Calculated properties

- Ta2VN3 [P-6], with -2.25% equibiaxial strain applied parallel to (0001): SCAN (remark: doubtful) density of electronic states g(E) within roughly 0.4 eV on either side of the Fermi level 0.186 states/eV per atom
- SnGe2WO8 [Cmm2]: GGA-PBEsol density of electronic states g(E) within roughly 0.4 eV on either side of the Fermi level 0.237 states/eV per atom
- CdSn5O6 [Pmm2]: LDA density of electronic states g(E) within roughly 0.4 eV on either side of the Fermi level 0.132 states/eV per atom
- TaMoS2Se2 [P3m1], I substituting for S (next to 3 Ta), 1 in 8: r2SCAN+rVV10 density of electronic states g(E) within roughly 0.4 eV on either side of the Fermi level 0.232 states/eV per atom
- PbSi3C3Sn [Pm]: LDA density of electronic states g(E) within roughly 0.4 eV on either side of the Fermi level 0.244 states/eV per atom
- MoP2 [Cmc21]: LDA density of electronic states g(E) within roughly 0.4 eV on either side of the Fermi level 0.179 states/eV per atom
- Mg14ZnAl [Amm2], neutral vacant Mg site (site 3 of 7), cell size N_atoms = 32: GGA-PBEsol density of electronic states g(E) within roughly 0.4 eV on either side of the Fermi level 0.412 states/eV per atom
- Ta2Nb4C3 [Cm], neutral Nb vacancy (site 4 of 4), 27-atom cell: r²SCAN density of electronic states g(E) within roughly 0.4 eV on either side of the Fermi level 0.403 states/eV per atom
- ThSiS [I4/mmm], Cl substituting for S, 1 in 10: GGA-PBEsol density of electronic states g(E) within roughly 0.4 eV on either side of the Fermi level 0.262 states/eV per atom
- SnSi2Ge3 [P3m1], Ge-site P (next to 3 Si and 1 Sn), 16.7% P-doped: GGA-PBE (remark: doubtful: the average over energy may be far from the value at the Fermi level itself, and can even change the other way) density of electronic states g(E) within roughly 0.4 eV on either side of the Fermi level 0.171 states/eV per atom
- NbWTi2O8 [Immm]: r²SCAN (remark: doubtful: the average over energy may be far from the value at the Fermi level itself, and can even change the other way) density of electronic states g(E) within roughly 0.4 eV on either side of the Fermi level 0.479 states/eV per atom
- Hf4CN2 [Cmme], neutral vacant Hf site (next to 4 N), cell size N_atoms = 28: GGA-PBE density of electronic states g(E) within roughly 0.4 eV on either side of the Fermi level 0.385 states/eV per atom
- B2 YRh, neutral antisite Rh on the Y sublattice, cell size N_atoms = 32: RPBE density of electronic states g(E) within roughly 0.4 eV on either side of the Fermi level 0.531 states/eV per atom
- Hf3Zr2N5 [Immm]: r²SCAN density of electronic states g(E) within roughly 0.4 eV on either side of the Fermi level 0.298 states/eV per atom
- Si5GeC2Sn2 [Imm2]: r²SCAN (remark: doubtful) density of electronic states g(E) within roughly 0.4 eV on either side of the Fermi level 0.203 states/eV per atom
- MnRhP4 [P2/m], neutral H interstitial defect, cell size N_atoms = 24: r²SCAN density of electronic states g(E) within roughly 0.4 eV on either side of the Fermi level 0.201 states/eV per atom
- SrPt2 [Fd-3m], neutral Sr vacancy, 24-atom cell: optB88-vdW density of electronic states g(E) within roughly 0.4 eV on either side of the Fermi level 0.491 states/eV per atom
- V3Al3BiSb2 [C2]: GGA-PBE density of electronic states g(E) within roughly 0.4 eV on either side of the Fermi level 0.608 states/eV per atom, spin polarization around the Fermi energy 10.07 %, maximum spin magnetic moment on a single atom 0.550 μ_B, enthalpy of mixing ΔH_mix from the P3112 end members VAlBi and VAlSb 7.128 meV per atom
- HfTi2MoN2 [C2]: GGA-PBEsol density of electronic states g(E) within roughly 0.4 eV on either side of the Fermi level 0.587 states/eV per atom
- In3GaN2As2 [Pm]: GGA-PBEsol density of electronic states g(E) within roughly 0.4 eV on either side of the Fermi level 0.132 states/eV per atom, enthalpy of mixing ΔH_mix from the Pmc21 end members In2NAs and Ga2NAs 50.95 meV per atom
- CoNiSi4 [P4/mmm], under -1% of biaxial strain in the (001) plane: r²SCAN density of electronic states g(E) within roughly 0.4 eV on either side of the Fermi level 0.167 states/eV per atom
- BaAlSi [P-6m2], Ba-site La, 1 of 8 replaced: revTPSS density of electronic states g(E) within roughly 0.4 eV on either side of the Fermi level 0.496 states/eV per atom
- SnSi7C4Ge4 [P3m1]: GGA-PBEsol density of electronic states g(E) within roughly 0.4 eV on either side of the Fermi level 0.146 states/eV per atom
- Hf3CN2 [P-3m1]: r²SCAN density of electronic states g(E) within roughly 0.4 eV on either side of the Fermi level 0.266 states/eV per atom